PBEsol + Landauer transport gives interstitial O at the Σ5 (310)[001] symmetric tilt grain boundary in CsCl-type RuAl (3.55 solute atoms per nm²) (remark: the same calculation in r2SCAN missed its lab check on pure metals' clean boundaries) a specific resistance added to the clean boundary's of 0.41 fΩ m², a specific resistance of 2.64 fΩ m², a mean electron reflection probability of 77.6 % and a Landauer conductance per area of 0.2935 ×10¹⁵ S/m².